triclinic RhTa₁₃O₃₄ [P-1] by r2SCAN+rVV10 -> volume 12 Å³ per atom
monoclinic Sc₄TiC₄ [C2/m] by r2SCAN -> volume 14 Å³ per atom